[r2SCAN+rVV10//rev-vdW-DF2] cyclo[C(C)CHCHC(CC)CHCH](ads) → CHCHC(CC)CHCHCC(ads) on Ru(0001) (remark: the same calculation in rev-vdW-DF2 missed its lab check): forward barrier E_a,fwd, referenced to the adsorbed reactant = 1.28 eV